α-cristobalite SiO₂(101) surface with 4.9 single silanols/nm², etch step (*NH)(*O)2SiF + HF(g) + H2O(g) → (*NH)(*O)SiF2 + *OH + H2O(g) (HF breaking the Si-O back bond, with H2O as the proton's relay; NH in place of one of the site's O neighbours), simulation box with 1.63 nm² in-plane area
functional: r2SCAN+rVV10
remark: not checked against measurements; a better way to the gas may need less
desorption energy of the gas-phase product: 0.72 eV

β-Ga₂O₃(010), hydroxylated, terminal OH 5.8 nm⁻², bridging OH 5.8 nm⁻², reaction O-H* + O-Sn(NMe2)3* → (O)2Sn(NMe2)2* + HNMe2 (later ligand exchange; following O-H* + Sn(NMe2)4 → O-Sn(NMe2)3* + HNMe2; the grafted Sn is bonded to one O and one OH of the surface), slab model with a 1.37 nm² lateral cell
functional: rev-vdW-DF2//r2SCAN+rVV10
remark: not checked against measurements
desorption energy of the gaseous product: 1.42 eV

noncrystalline Ta₂O₅ surface with 4.7 OH per 100 Å², etch step *Ta + *OH + HF(g) → *Ta-F + H2O(g) (HF turning OH into H2O), at a site with one Ta that starts bonded to O at 1.88, O at 1.93, O at 1.98, O at 2.01, O at 2.02 and O at 2.14 Å, 1.27 nm² cell
functional: RPBE//r2SCAN+rVV10
remark: not checked against measurements; a better way to the gas may need less; one patch of a glass that a learned potential made; the surface is metastable, as it has a lower form
desorption energy of the gas-phase product: 0.56 eV

hydroxylated monoclinic HfO₂(1̄11) surface with terminal and bridging OH densities of 2.3 and 2.3 nm⁻², respectively, reaction O-H* + AlEt3 → O-AlEt2* + C2H6 (first ligand exchange), slab model with a 1.31 nm² lateral cell
functional: r2SCAN+rVV10
remark: not checked against measurements; includes a rearrangement after desorption; other bonds change too
desorption energy of the gaseous product: -0.62 eV

Re(0001) with a terrace Cl coverage of 1.0 nm⁻², etch step *ReCl4 + *Cl → ReCl5(g) (the Re is an adatom, and takes Cl from the terrace), periodic surface cell, 1.05 nm² in area
functional: rev-vdW-DF2//r2SCAN+rVV10
remark: not checked against measurements; a structure isn't fully relaxed; the open-shell product is less sure
energy cost of releasing the gaseous product from its lowest adsorbed form found: 5.28 eV

amorphous InGaZnO4 with 6.9 OH per nm², etch step *In + *OH + HI(g) → *In-I + H2O(g) (HI turning OH into H2O, with its I going to In), 1.16 nm² cell
functional: ωB97M-V//r2SCAN+rVV10
remark: not checked against measurements; a better way to the gas may need less; one patch of a glass that a learned potential made; the surface is metastable, as it has a lower form
product desorption energy: 0.47 eV

hydroxylated α-Al₂O₃(0001) surface (15.3 bridging OH nm⁻²), reaction O-H* + RuCp2 → O-Ru(C5H5)* + CpH (first ligand exchange), slab model with a 1.37 nm² lateral cell
functional: ωB97M-V//r2SCAN+rVV10
remark: not checked against measurements; includes a rearrangement after desorption
desorption energy of the gaseous product: -0.97 eV

β-ZrF₄(100) with one ZrF₄ adunit, ligand transfer F* + Hhfac → hfac* + HF, which hands hfac to the added Zr atom (originally bonded to 6 F), periodic surface cell, 1.54 nm² in area
functional: RPBE//r2SCAN+rVV10
remark: not checked against measurements; includes a rearrangement after desorption
product desorption energy: -0.81 eV